First-principles data

HfZrSnS6 (R3), at 1 GPa by r2SCAN+D3(BJ) (remark: without LO-TO splitting) → highest phonon wavenumber at q = 0 (without LO–TO splitting) 338 cm⁻¹
AlNi3Ti2 (#123) by HSE06 (remark: without LO-TO splitting) → highest phonon wavenumber at q = 0 (without LO–TO splitting) 308 cm⁻¹
ScYF6 (#225) by PBEsol (remark: without LO-TO splitting) → highest phonon wavenumber at q = 0 (without LO–TO splitting) 611 cm⁻¹
cubic CaSiO3 perovskite (Pm-3m), +4.5% biaxial strain in the (110) plane by optPBE-vdW (remark: without LO-TO splitting) → highest phonon wavenumber at q = 0 (without LO–TO splitting) 662 cm⁻¹